Within r2SCAN, an O atom (bonded to 1 Ga and 3 Zn; 3.51 Å from the defect) at an O vacancy holding one H (charge -1; as H on metal; the missing O was bonded to 1 In, 1 Ga and 1 Zn; nearest metals Ga at 1.8 Å, Zn at 1.9 Å, In at 2.6 Å, Ga at 2.8 Å and Ga at 3.4 Å) in a-InGaZnO₄ at a low density of 5.53 g/cm³ (remark: such values missed their lab check; a learned potential made the glass; metals trap two of the electrons, and in HSE06 such forms are almost never as stable as charge +1) is found to have a quadrupole coupling C_Q of ¹⁷O of -4.25 MHz and a field-gradient asymmetry η of 0.23.